Computed values

Within r²SCAN, TiTa2S6 in P63/mcm (remark: the magnetic order is undecided) is found to have a largest atomic moment of 0.47 μB, a magnetisation of 0.00 T, a size of the spin polarisation at Fermi level of 0.00 % and a lead of parallel spins over the best other order of -1 meV per magnetic atom.
Within r2SCAN+U+rVV10, Ba4Cu3O6(O2) in Cmcm is found to have a largest atomic moment of 0.56 μB, a magnetisation of 0.00 T and a lead of parallel spins over the best other order of -163 meV per magnetic atom.
TiAl (titanium aluminide) in C2/m was studied in r²SCAN (remark: the magnetic order is undecided), where its largest atomic moment equals 0.40 μB, its magnetisation equals 0.00 T, its size of the spin polarisation at Fermi level equals 0.00 % and its lead of parallel spins over the best other order equals -2.1 meV per magnetic atom.
Within r²SCAN, MnRh3Ga4 in I4/mmm is found to have a largest atomic moment of 3.28 μB, a magnetisation of 0.00 T, a size of the spin polarisation at Fermi level of 0.00 % and a lead of parallel spins over the best other order of -97 meV per magnetic atom.
Within r2SCAN+rVV10, V2WMo2O12 in P21/c is found to have a largest atomic moment of 1.40 μB, a magnetisation of 0.00 T and a lead of parallel spins over the best other order of -2 meV per magnetic atom.
Within r2SCAN+U, vanadium dioxide(B) in C2/m is found to have a largest atomic moment of 1.06 μB, a magnetisation of 0.34 T, a size of the spin polarisation at Fermi level of 100 % and a lead of parallel spins over the best other order of 7 meV per magnetic atom.
Within r2SCAN+rVV10, Mn2AlN3 in P3m1 is found to have a largest atomic moment of 2.92 μB, a magnetisation of 0.00 T, a size of the spin polarisation at Fermi level of 0.00 % and a lead of parallel spins over the best other order of -173.9 meV per magnetic atom.
Within r²SCAN, Lu6Nb3C8 in P1 is found to have a largest atomic moment of 0.03 μB and a size of the spin polarisation at Fermi level of 4 %.